formula; case; theory; remark; core-level C 1s binding-energy shift (relative to C bonded to 4 C in gaseous tBuCOOH) [eV]; initial-state part of the C 1s shift (relative to C bonded to 4 C in gaseous tBuCOOH) [eV]; final-state (screening) part of the C 1s shift (relative to C bonded to 4 C in gaseous tBuCOOH) [eV]
α-cristobalite SiO2(101) with 4.9 single silanols per nm²; "C atom (in a molecule with no bond to the surface; bonded to 4 C) of intact adsorbed tBuCOOH, coverage 0.61 per nm²"; r2SCAN ΔSCF on r2SCAN+rVV10 geometries; not checked against measurements; -0.06; 0.55; -0.61